Simulation summary

r²SCAN+SOC run on Sc6Ru5Sn (C2/m), La substituting for Sc (9-fold site), 1 in 12 (remark: doubtful: it includes the strain energy of another functional's geometry) finished: energy of substitution = 1.70 eV
HSE run on LaYSn₂ (Pm) finished: average DOS within approximately ±0.4 eV of the Fermi level = 0.528 states/eV per atom, GH = 36.72 GPa, Young's modulus E in the Hill approximation = 92.68 GPa, ΔH_mix relative to LaSn (Cmcm) and YSn (Cmcm) = 22.82 meV/atom, ν_VRH = 0.262, polycrystalline P-wave velocity = 4.187 km/s
HSE03 run on Mg2Pd3Cu3 (Pmmm), Zn substituting for Cu (next to 4 Cu, 4 Mg and 4 Pd), 1 in 12 finished: average DOS within approximately ±0.4 eV of the Fermi level = 0.192 states/eV per atom
GGA-PBEsol run on Y₂Pd₆Si (R3̄m) finished: calculated VBM–CBM gap = 0.00 eV
BEEF-vdW run on FeCo2Ga4 (I4/mmm) (remark: doubtful: the run may have ended in a false, metastable or unconverged electronic or spin state) finished: average DOS within approximately ±0.4 eV of the Fermi level = 0.590 states/eV per atom, largest atomic spin magnetic moment = 0.007 Bohr magnetons
r²SCAN+rVV10 run on MgPbSe₂ (C2/m), (100) surface plane, 16.2 Å slab finished: E_vac − E_CBM = 3.31 eV
SevenNet-l3i5 (machine-learned potential) run on Ti₂Mo₂N₃ (I4/mmm) (remark: without LO-TO splitting) finished: highest Γ-point phonon frequency = 491 1/cm
HSE run on LuPdAs (P31m), nickel incorporated on the palladium sublattice (Ni_Pd), 1/9 substitution finished: calculated occupied-unoccupied gap = 0.072 eV
r²SCAN run on Y₂ScIrGa₃Sn₂ (Amm2) finished: D_calc = 7.556 g/cc, average nearest-neighbor distance = 2.747 Å, lattice parameter along the a axis = 4.250 Å, b = 12.20 Å, c-axis length = 7.302 Å, average distance from Sn to its 9 nearest neighbors = 3.009 Å
GGA-PBEsol run on In₂GaAs₃ (C222₁) finished: lattice parameter along the a axis = 5.958 Å, b = 17.81 Å, c-axis length = 5.943 Å, D_calc = 5.520 g/cc, average nearest-neighbor distance = 2.527 Å, minimum nearest-neighbour distance = 2.476 Å
PET-OMAD-S (machine-learned potential) run on Ag3Al (R-3m), (11-20) surface, 5.8 Å film finished: specific surface energy = 1.15 J m⁻²
r²SCAN run on La₄Co₂Sn₅ (C2/m) finished: volume per atom = 26.0 A^3/atom
PET-MAD-S 1.6 (machine-learned potential) run on Sc4ZrN4 (I4/m) finished: lowest zone-center optical phonon frequency (negative if imaginary) = 211.4 1/cm
HSE run on Y₂RuNi (P4/mmm) (remark: doubtful) finished: average DOS within approximately ±0.2 eV of the Fermi level = 0.344 states/eV per atom, Fermi-surface average of vF = 4.584 10⁵ m/s
HSE run on YPt₂Ni₃ (P6/mmm) finished: volume per atom = 15.8 A^3/atom
vdW-DF run on WPt₅Cu₄ (P4/mmm), (110) surface plane, 7.8 Å slab (remark: doubtful: it includes the strain energy of another functional's geometry) finished: specific surface energy = 1.83 J m⁻²
rev-vdW-DF2 run on PdAuIn (R-3m) (remark: doubtful: it includes the strain energy of another functional's geometry) finished: formation enthalpy = -0.22 eV atom⁻¹
GGA-PBEsol run on IrCu₃Al₆, (112̄0)-oriented film, roughly 8 Å in thickness, outermost Al sites occupied by Co finished: net magnetic moment μ = 0.43 Bohr magnetons per atom
HSE run on Nb₄Ir₅Zn (P4/mmm), (101) surface plane, 8.5 Å slab finished: work function Φ = 4.13 eV
r²SCAN run on Y₃Sc₂In₃N₈ (Cm), neutral yttrium-on-indium antisite defect (Y_In) (site 3 of 3), supercell of 32 atoms finished: average outward movement of the atoms coordinating the defect site = 0.024 Å, maximum atomic displacement in the host lattice = 0.056 Å
B3PW91 run on CuInCr4S8 (F-43m), As substituting for S (next to 3 Cr and 1 In), 1 in 16 finished: calculated maximum gap around the Fermi energy = 0.404 eV, calculated occupied-unoccupied gap = 0.188 eV, total magnetization of the cell = 23 Bohr magnetons, largest atomic spin magnetic moment = 3.053 Bohr magnetons
SCAN run on InGa₆As₄Sb₃ (P1), neutral vacancy on the arsenic sublattice (V_As) (site 1 of 4), relative to the pure elements, supercell of 28 atoms (remark: doubtful: it includes the strain energy of another functional's geometry) finished: formation energy = 3.07 eV
PBEsol+DMFT run on CoPd₂ (Immm) finished: largest long-lived d-shell local moment in the paramagnetic state = 1.896 Bohr magnetons, largest instantaneous d-shell moment m_inst = 2.001 Bohr magnetons
SOGGA run on MnTa2F12 (P-1), sheet, 1 layer finished: largest atomic spin magnetic moment = 4.563 Bohr magnetons
r²SCAN run on LiCu₃TiTe₄ (P4̄3m) finished: volume per atom = 25.1 A^3/atom
GGA-PBEsol run on B2 UAs, (110) surface plane, 12.2 Å slab finished: average DOS within approximately ±0.2 eV of the Fermi level = 2.463 states/eV per atom, spin polarisation near the Fermi level = 83.58 %
MS-PBEl run on HfVCo₄ (F4̄3m) finished: average DOS within approximately ±0.4 eV of the Fermi level = 0.859 states/eV per atom, spin polarisation near the Fermi level = 29.23 %, largest atomic spin magnetic moment = 1.691 Bohr magnetons
r²SCAN run on CsAgSnCl6 (P312) finished: bulk modulus = 14 GPa
SevenNet-l3i5 (machine-learned potential) run on IrNiO₄ (I4₁md), (110) surface plane, 8.8 Å slab finished: specific surface energy = 0.88 J m⁻²
DFT-LDA run on Ba₂SiO₂S₂ (P2₁/m), (010) surface plane, 15.1 Å slab finished: calculated minimum vertical band gap = 3.192 eV
RS-DDH run on Ra₂ZrSnO₆ (Fm3̄m), rubidium incorporated on the radium sublattice (Rb_Ra), 1/8 substitution (remark: doubtful) finished: total magnetization of the cell = 1 Bohr magnetons
r²SCAN run on FrRb₂Br₃ (P3̄m1), (101̄0) surface plane, 17.1 Å slab finished: ionization potential (IP) = 4.96 eV